First-principles data

[B3LYP-D4/C-PCM] intermediate in the aqueous oxidation of the Si-As bond of SiH2(OH)-AsH2 (a cluster model of arsenic-doped silicon) by H2SO5, 3 further explicit waters, etchant at 1 mol/L, its parts already together, multistep oxidation; at this point: with the bond whole after the oxidant has split: length of the Si–As bond to the leaving group = 2.433 Å
[B3LYP-D4/C-PCM] first intermediate in the aqueous cleavage of the Si-As bond of SiF3-AsH2 (a cluster model of arsenic-doped silicon) by OH⁻, 3 further explicit waters, etchant at 1 mol/L, associative path; at this point: adduct: length of the Si–As bond to the leaving group = 2.384 Å, new Si–O bond length = 1.684 Å, bond angle between the newly attached and departing groups = 121 deg
[B3LYP-D4/C-PCM] second transition state in the aqueous cleavage of the Si-As bond of SiH2(OH)-AsH2 (a cluster model of arsenic-doped silicon) by water (helped by NH3), 3 further explicit waters, etchant at 1 mol/L, associative path; at this point: Si-As breaks: length of the Si–As bond to the leaving group = 2.932 Å, imaginary frequency magnitude = 57 1/cm